{"formula": "low-density non-crystalline InGaZnO₄ (mass density 5.53 g/cm³)", "case": "O atom (bonded to 3 Ga; 3.29 Å from the defect) at an O vacancy holding one H (charge +1; as H on metal; the missing O was bonded to 1 Ga and 2 Zn; nearest metals Zn at 2.1 Å, Ga at 2.2 Å, Zn at 2.5 Å, Zn at 3.3 Å and Ga at 3.8 Å)", "xc": "r²SCAN", "remark": "not checked against measurements; a learned potential made the glass; includes a lasting rearrangement of the glass; without the cell's charged background, about 0.2 eV higher per unit of positive charge; with the core hole its sign may differ", "initial-state O 1s binding-energy shift (relative to its element's mean in the defect-free film) [eV]": -0.18, "initial-state O 1s binding-energy shift (relative to the same atom without the defect) [eV]": -0.03}
{"formula": "O-site vacancy in 1:1 In:Ga amorphous oxide (cation atomic ratio)", "case": "O environment 3In + 1Ga, 6-site mean, E_F at the conduction band edge, with respect to ½O₂", "xc": "HSE", "remark": "a learned potential made the glass; not checked against measurements", "formation energy (charge +2) [eV]": 3.15}
{"formula": "sublimation 1/2 Cu2(C14H25N2O)2(s) → CuC14H25N2O(g) (C14H25N2O has SMILES COC(=NC1CCCCC1)[N-]C1CCCCC1)", "case": "molecular crystal in the P21/c structure, primitive cell of 2 formula units", "xc": "PBE0-D4//rev-vdW-DF2", "remark": "the same calculation in rev-vdW-DF2 missed its lab check on differences between like compounds", "static sublimation energy (no vibrations) [kJ/mol]": 318.7, "sublimation enthalpy at 298 K [kJ/mol]": 312.8}
{"formula": "monoclinic HfO₂", "case": "nickel substitutional on hafnium, charge +2, spin 1, about C1 symmetry, nucleus: Ni with 6 O at 1.84 to 2.01 Å, part of the defect, 1.94 Å from the atom with the most spin", "xc": "DD-PBE0 on HSE06 geometries", "remark": "not checked against measurements; a lower, rearranged state exists", "quadrupole coupling eQVzz/h of ⁶¹Ni [MHz]": 14.1}